DFT results

| Compound | Case | Method | Remark | Average nearest-neighbour bond length in cation plane 1 counted inwards from the surface (mean of upper and lower faces) [Å] | Average nearest-neighbour bond length in cation plane 2 counted inwards from the surface (mean of upper and lower faces) [Å] | Average nearest-neighbour bond length in cation plane 3 counted inwards from the surface (mean of upper and lower faces) [Å] |
|---|---|---|---|---|---|---|
| a free-standing (100) film of 6 cation layers cut from polar orthorhombic (Pca21) HfO2 | polar axis c, with 1 HCl taken up on each face per 25 Å² cell | r2SCAN+rVV10 | not checked against measurements | 2.147 | 2.123 | 2.127 |